First-principles data

- orthorhombic (Pca2_1) Hf0.5Zr0.5O2(001) ferroelectric capacitor with Ti-terminated TiN(111) electrodes at zero bias, 8 cation planes thick, ordered alloy, rock-salt TiN strained to fit the film, abrupt single-domain model, polarization counted from cubic fluorite, with Hf in place of all the outermost cations at its top interface, polarized away from the top interface: PBEsol on r²SCAN+rVV10 geometries (remark: not checked against measurements; the film became distorted at an interface) out-of-plane E-field in the film (negative if depolarizing) -2.1 MV/cm